Computed values

Crystal	Functional	Remark	n-SBH [eV]	p-SBH [eV]
zirconia(100) [Pca21] covered by Ti2GaC(0001) [P63/mmc]	r²SCAN+rVV10 with HSE06 band edges	this method failed a lab check: a barrier's change between two metals on one substrate	0.81	4.69
gallium nitride (110) [F-43m] covered by ruthenium diboride (110) [Pmmn]	r²SCAN+rVV10 with HSE06 band edges	this method failed a lab check: a barrier's change between two metals on one substrate	0.91	2.09